DFT results

At the ωB97M-V//ωB97X-D3(BJ) level, gaseous IrF3(NH2) (name: amidotrifluoroiridium) (remark: not checked against measurements; a ground state's spin is unsure; spin-contaminated) shows a first adiabatic ionization energy of 10.34 eV.
At the PBEsol ΔSCF on HSE06 geometries level, a Hf atom (bonded to 7 O at 2.02 to 2.79 Å; 4.2 Å into the amorphous HfO2 from the SiO2/HfO2 interface nearest the channel's upper face) in a stack of HfO2/SiO2 on Si(001) (model 2) (remark: atoms' shifts narrowly missed their lab check; one small model of the interface; a final state kept from drawing electrons into an empty level; the frozen core made Hf's shifts 21% too large in test molecules) shows a ΔEB(Hf 4f) referenced to the average line position inside the a-HfO2 layer of 0.33 eV, a ΔEB(Hf 4f, initial state) relative to the amorphous HfO2 interior mean of 0.35 eV and a Hf 4f final-state shift vs. the mean BE inside the a-HfO2 layer of -0.02 eV.
According to PBEsol, the Σ3 (112)[1-10] symmetric tilt grain boundary in CsCl-type IrAl (remark: not checked against measurements) has a work of separation of 4.35 J/m².
According to LAK on r2SCAN geometries, an In atom (bonded to 6 O; 2.64 Å from the defect) at an O vacancy holding two H (charge +2; as one H on metal and a hydroxyl; the missing O was bonded to 2 In, 1 Ga and 1 Zn; nearest metals Ga at 1.7 Å, Zn at 2.0 Å, In at 2.6 Å, In at 2.9 Å and Ga at 3.1 Å) in InGaZnO4 in a low-density amorphous state at 5.53 g/cm³ (remark: such values missed their lab check, which had only other elements; a learned potential made the glass) has a quadrupole coupling constant C_Q of ¹¹⁵In of -451 MHz.